Simulation summary

Within r2SCAN, a Σ7(123) grain boundary in Mo with S in hole 1 and C in hole 3 and S for its tight atom is found to have a segregation energy per defect of -1.97 eV, a volume expansion per unit boundary area of 1.62 Å and a specific grain boundary resistance of 1.621 fΩ m².

Within PET-MAD (a learned potential), a Σ5(310) grain boundary in W with Cl in hole 1 is found to have a segregation energy per defect of -3.49 eV, a grain boundary energy of -1.36 J m⁻² and a volume expansion per unit boundary area of 1.10 Å.

a Σ9(114) grain boundary in Co, second form, with F in hole 1 and F in hole 3 was studied in PET-OMATPES (a learned potential, grain ang: 16, relaxed ang: 12), where its segregation energy per defect equals -2.12 eV, its grain boundary energy equals -1.41 J m⁻² and its volume expansion per unit boundary area equals 0.911 Å.

a (10-13) grain boundary in Ru with interstitial C at site 1 and substitutional C at the tight site was studied in r2SCAN, where its segregation energy per defect equals -0.0922 eV, its volume expansion per unit boundary area equals 0.832 Å and its specific grain boundary resistance equals 0.6914 fΩ m².

a Σ3(112) grain boundary in Mo with N in hole 1 was studied in r2SCAN, where its segregation energy per defect equals -1.68 eV, its grain boundary energy equals -1.56 J m⁻², its volume expansion per unit boundary area equals 0.513 Å and its specific grain boundary resistance equals 1.063 fΩ m².

Within r2SCAN (VASP, on a learned potential's structure, mesh ang: 32), a Σ11(113) grain boundary in Rh with Si for its tight atom, in a 2-fold cell is found to have a segregation energy per defect of 0.0457 eV and a grain boundary energy of 0.53 J m⁻².

Within r2SCAN, the Σ11(113) iridium grain boundary co-doped with interstitial boron (site 1) and interstitial hydrogen (site 2) is found to have a segregation energy per defect of -0.694 eV, a grain boundary energy of -1.21 J m⁻², a volume expansion per unit boundary area of 0.784 Å and a specific grain boundary resistance of 0.5535 fΩ m².

Within PET-MAD (a learned potential), a Σ5(210) grain boundary in Cu with S at interstitial site 1 (5-fold supercell) is found to have a segregation energy per defect of -0.653 eV and a volume expansion per unit boundary area of 0.510 Å.

a Σ5(310) grain boundary in Co, second form, with its roomy atom taken out was studied in PET-MAD (a learned potential), where its segregation energy per defect equals -2.27 eV, its grain boundary energy equals 1.44 J m⁻² and its volume expansion per unit boundary area equals 0.217 Å.

the Σ11(113) rhodium grain boundary co-doped with interstitial boron (site 1) and interstitial hydrogen (site 2) was studied in PET-MAD (a learned potential), where its segregation energy per defect equals -0.408 eV, its grain boundary energy equals -0.661 J m⁻² and its volume expansion per unit boundary area equals 0.678 Å.

Within PET-MAD (a learned potential), a Σ9(221) grain boundary in Mo with its roomy atom taken out and S for its tight atom is found to have a segregation energy per defect of -2.50 eV and a volume expansion per unit boundary area of 0.542 Å.

the Cu Σ13(134) GB with interstitial C at site 1 and substitutional C at the small-volume site was studied in PET-MAD (a learned potential, grain ang: 16, relaxed ang: 12), where its segregation energy per defect equals -1.09 eV, its grain boundary energy equals -0.159 J m⁻² and its volume expansion per unit boundary area equals 0.522 Å.